Computed values

bare (0001) face of beta-Si3N4, N atom (in C9H24HfN3; bonded to 2 C and Hf, and to Si of the surface; N-C 1.50 to 1.51 Å, N-Hf 2.21 Å, N-surface Si 1.96 Å) of the adsorbed product of the step Hf(NEtMe)4 → Hf(NEtMe)3* + NEtMe*, adsorption density 0.67 nm⁻²
functional: HSE06 ΔSCF on r2SCAN+rVV10 geometries
remark: its lab check passed, but had no case like this; the surface is metastable, as it has a lower form; the product may have lower forms
core-level N 1s binding energy (from the vacuum level of the adsorbate-free surface, calibrated to one measured line): 405.94 eV
core-level N 1s binding-energy shift (relative to the substrate's own line): 3.29 eV